First-principles data

HSE06 on r2SCAN+rVV10 geometries predicts that a 5-layer stack of MoS2 in AbA BcB CaC AbA BaB stacking (sites lettered from the bottom, anions in capitals) (remark: not checked against measurements) has a mean on-site electrostatic potential of layer 2 with respect to that of layer 1 (layers labeled from the bottom) of -43.4 mV, a mean on-site electrostatic potential of layer 3 with respect to that of layer 2 (layers labeled from the bottom) of -51.7 mV, a mean on-site electrostatic potential of layer 4 with respect to that of layer 3 (layers labeled from the bottom) of -52.2 mV and a mean on-site electrostatic potential of layer 5 with respect to that of layer 4 (layers labeled from the bottom) of -7.5 mV.

r2SCAN+rVV10 predicts that a 5-layer stack of BN in Ab Ca Ab Ba Ab stacking (sites lettered from the bottom, anions in capitals) (remark: not checked against measurements) has a mean on-site electrostatic potential of layer 2 with respect to that of layer 1 (layers labeled from the bottom) of -90.4 mV, a net electron transfer from layer 1 to the overlying layer 2 of 2.99 ×10¹² cm⁻², a mean on-site electrostatic potential of layer 3 with respect to that of layer 2 (layers labeled from the bottom) of 121.8 mV, a net electron transfer from layer 2 to the overlying layer 3 of -3.28 ×10¹² cm⁻², a mean on-site electrostatic potential of layer 4 with respect to that of layer 3 (layers labeled from the bottom) of 1.9 mV and a net electron transfer from layer 3 to the overlying layer 4 of 0.01 ×10¹² cm⁻².